Simulation summary

formula  system  method  remark  (+1/0) charge transition level above the VBM of amorphous Al2O3 [eV]  (+1/0) charge transition level below the CBM of amorphous Al2O3 [eV]  (+1/0) charge transition level above the VBM of amorphous SiO2 [eV]  (+1/0) charge transition level below the CBM of amorphous SiO2 [eV]
hydrogen interstitial near the heterointerface of an amorphous Al2O3 film on amorphous SiO2  4.7 Å into the amorphous SiO2 from interface 1, bonded to 1 O at charge +1, bonded to 1 Si at charge -1  HSE06 hybrid DFT  one site in one model; a metastable level; includes a wider rearrangement of the stack; the H stays a proton, with its electrons on the stack's own atoms; not converged with the cell's size; this method missed its lab check  4.68  0.75  5.20  2.27